DFT results

Compound; Space group; System; Method; Remark; Result
orthorhombic HfMoSi(010); No. 62; 5.2 Å thin film; DFT-PBEsol; -; DOS near E_F (about ±0.2 eV) 0.924 states/eV per atom
Ni2Si; Pnma; (010) surface, 7.4 Å film; DFT-PBE; -; DOS near E_F (about ±0.2 eV) 0.571 states/eV per atom
tetragonal RuCuAl₄(101); No. 123; 13.4 Å thin film; DFT-PBE; doubtful; DOS near E_F (about ±0.2 eV) 0.466 states/eV per atom
orthorhombic WSiGe(010); No. 59; 16.1 Å thin film; DFT-r2SCAN; -; DOS near E_F (about ±0.2 eV) 0.393 states/eV per atom
rhombohedral NbSTe; No. 160; 2D form, number of layers: 2; LDA (VWN); doubtful: the k-mesh, or the interpolation on it, may be too coarse; DOS near E_F (about ±0.2 eV) 1.089 states/eV per atom
Ni(001); -; 5.2 Å thin film; DFT (LDA); -; "DOS near E_F (about ±0.2 eV) 1.629 states/eV per atom; spin polarization P close to the Fermi level -79.44 %; highest spin magnetic moment among all atomic sites 0.742 μB"
trigonal ZnAl₂(101̄0); No. 164; 12.1 Å thin film; DFT-PBE; -; DOS near E_F (about ±0.2 eV) 0.349 states/eV per atom
beta-MoNi₄(110); -; 8.1 Å thin film; WC; -; DOS near E_F (about ±0.2 eV) 1.315 states/eV per atom
CoNi3; P63/mmc; (0001) surface, 6.0 Å film; DFT (LDA); -; "DOS near E_F (about ±0.2 eV) 1.538 states/eV per atom; spin polarization P close to the Fermi level -73.54 %; highest spin magnetic moment among all atomic sites 1.750 μB"
orthorhombic TiNbSi₄(010); No. 38; 5.3 Å thin film; DFT-PBEsol; -; DOS near E_F (about ±0.2 eV) 0.637 states/eV per atom
tetragonal AuO₂; No. 141; -; PBE+D3(BJ); -; DOS near E_F (about ±0.2 eV) 0.367 states/eV per atom
rhombohedral SbVN₂Cl₂; No. 160; 2D form, number of layers: 2; vdW-DF-C09; -; "DOS near E_F (about ±0.2 eV) 0.380 states/eV per atom; spin polarization P close to the Fermi level 16.44 %; highest spin magnetic moment among all atomic sites 0.329 μB"